compound  space group  system  functional  remark  result  observed
tetragonal RuAl2  No. 139  neutral Al-on-Ru antisite defect, biaxial ε∥ = -0.5% on (001), 27 atoms/cell  r2SCAN  -  calculated ε(lowest unoccupied) − ε(highest occupied) 0.000 eV  -
trigonal Ge2SeTe  No. 156  In atom occupying a Ge lattice site (site 6 of 6), 1 of 18 replaced  r2SCAN  -  calculated ε(lowest unoccupied) − ε(highest occupied) 0.000 eV  -
trigonal BeCdHgSe3  No. 156  Ga atom occupying a Be lattice site, 1 of 4 replaced  PBEsol  doubtful: the moment doesn't fit the electron count, so bands are partly filled on this k-mesh  calculated ε(lowest unoccupied) − ε(highest occupied) 0.000 eV  -
cinnabar HgTe  P3121  Sb substituting for Hg, 1 in 12  PBE  -  calculated ε(lowest unoccupied) − ε(highest occupied) 0.000 eV; calculated maximum gap around the Fermi energy 0.217 eV  undoped HgTe (zincblende, F-43m): band gap = 0.0 eV (298 K, zero-gap, direct)
trigonal CdZnO2  No. 156  neutral Cd-on-Zn antisite defect (site 2 of 2), periodic cell with 32 atoms  AM05  -  calculated ε(lowest unoccupied) − ε(highest occupied) 0.000 eV  -
InAlPSb  R3m  neutral P vacancy, 28-atom cell  PBEsol  -  calculated ε(lowest unoccupied) − ε(highest occupied) 0.000 eV  -
rhombohedral Ge5Si3  No. 160  neutral vacant Ge site (site 4 of 10), periodic cell with 48 atoms  r2SCAN  -  calculated ε(lowest unoccupied) − ε(highest occupied) 0.000 eV  -
SiSn  P-6m2  Pb substituting for Sn, 25% Pb  AM05  -  calculated ε(lowest unoccupied) − ε(highest occupied) 0.000 eV  -